First-principles data

Within HSE, triclinic Fe<sub>3</sub>MnBi<sub>4</sub>O<sub>12</sub> (No. 1) is found to have a sizes of the largest moments within atomic spheres (Fe) of 3.94 μB, a sizes of the largest moments within atomic spheres (Mn) of 3.26 μB and a sizes of the largest moments within atomic spheres (O) of 0.11 μB. monoclinic CeNa<sub>3</sub>I<sub>4</sub>Br<sub>2</sub> (No. 5) was studied in r²SCAN+U, where its energy above hull equals 16 meV/atom and its density equals 3.84 g/cm³.